Simulation summary

Crystal	Case	Functional	Remark	Result
hydroxylated α-cristobalite SiO2(101) (single silanols, 4.9 OH/nm²)	Si atom (in a molecule with no bond to the surface; bonded to N and 3 C) of intact adsorbed trimethyl(pyrrolidino)silane, coverage 0.61 per nm²	PBEsol ΔSCF on r2SCAN+rVV10 geometries	its lab check passed, but had no case like this	core-level Si 2p3/2 binding energy (from the vacuum level of the adsorbate-free surface, calibrated to one measured line) 106.01 eV; core-level Si 2p3/2 binding-energy shift (relative to the substrate's own line) -2.40 eV
low-density amorphous structure of InGaZnO4 at 5.53 grams per cubic centimetre	O atom (neighbours Ga at 1.83 Å (which has 4 O), In at 2.13 Å (5 O), In at 2.13 Å (5 O)), defect-free, quenched sample 4, 1 eV broadening, energy scale calibrated to ZnO's measured peak	r2SCAN with half a core hole	not checked against measurements; a learned potential made the glass	peak cross-section of the O K-edge absorption (1st of 2 peaks) 1.11 Mb; peak cross-section of the O K-edge absorption (2nd of 2 peaks) 1.17 Mb
CO2 on Ru(10-11)	-	detailed balance with unit sticking on optB88-vdW//rev-vdW-DF2	the same calculation in rev-vdW-DF2 missed its lab check on binding energies	log10 of the desorption rate constant in s⁻¹ (200 °C) 8.1; log10 of the desorption rate constant in s⁻¹ (300 °C) 9.6; log10 of the desorption rate constant in s⁻¹ (400 °C) 10.5